DFT results

With DFT (LDA), we obtain for CoPtSe4 in P2/m, monoclinic a V/N of 18.6 A^3/atom.

Calculations on MgSc5Se6 in C2/m, monoclinic with DFT (r2SCAN) yield a N(E) within ~0.4 eV of EF of 0.546 states/eV per atom.

Calculations on WPd5Cu4(110) surface in P4/mmm, tetragonal (slab thickness = 3.9 Å) with DFT (r2SCAN) yield a calculated energy band gap of 0.00 eV.

Calculations on Cd4HgS3Te2 in Cm, monoclinic with PET-OMat-S (machine-learned potential) yield a lowest optical-branch frequency at the BZ center (negative for an imaginary mode) of 23.05 cm⁻¹.

Calculations on a freestanding sheet of SbInSeTe2 in R3m, rhombohedral (2-layer stack) with r²SCAN+D3(BJ) (remark: doubtful) yield a CBM depth below vacuum of 4.21 eV.

Calculations on a neutral Sc vacancy in ScPdIn5 in P4/mmm (28-atom cell, from the pure elements) with DFT (PBEsol) (remark: doubtful) yield an energy of formation of 1.26 eV.

With DFT (LDA), we obtain for URuSi in Pnma, orthorhombic (remark: doubtful: the cells may be in different spin or electronic states, so their differences needn't come from the stated change) a N(E) within ~0.4 eV of EF of 1.535 states/eV per atom.

With r²SCAN+rVV10, we obtain for TiNb5Mo6 in Immm a N(E) within ~0.4 eV of EF of 0.845 states/eV per atom.

With hybrid DFT (HSE06), we obtain for CaAl2Si2-type BaMg2As2(11-20) surface (slab thickness = 8.9 Å) an E_vac − E_VBM of 4.41 eV.

With DFT (r2SCAN), we obtain for La2Ni2Ga(110) surface in Cmmm, orthorhombic (slab thickness = 11.3 Å) a γ_surf of 1.18 J/m2.

With hybrid DFT (HSE06), we obtain for RhAuCuZn in F-43m a N(E) within ~0.2 eV of EF of 0.151 states/eV per atom and an average vF of 11.25 10⁵ m/s.

With MACE-MPA-0 (machine-learned potential), we obtain for the (11-20) surface of BaIrNiCu in R3m (6.3 Å film) a γ_surf of 1.10 J/m2.

Calculations on the (010) surface plane of lithium zinc orthogermanate (Li2ZnGeO4) in Pmn2_1, orthorhombic (slab thickness = 11.0 Å) with vdW-DF2 yield an E_vac − E_VBM of 6.56 eV.

With hybrid DFT (HSE06), we obtain for neutral V_Zn in Y4Au3Zn in P4/mmm, tetragonal (32 atoms per supercell, pure elements as reference) (remark: doubtful: it includes the strain energy of another functional's geometry) an energy of formation of 1.37 eV.

With hybrid DFT (HSE06), we obtain for ScCu2Al(110) surface in Fm-3m, cubic (slab thickness = 8.7 Å) a WF of 3.89 eV.

With PET-MAD-S 1.6 (machine-learned potential), we obtain for cesium lead iodide dibromide (CsPbIBr2) in Pmn2_1, orthorhombic a transverse wave speed cT in a polycrystalline solid of 1.113 km s⁻¹ and an elastic Debye temperature θD of 107.2 K.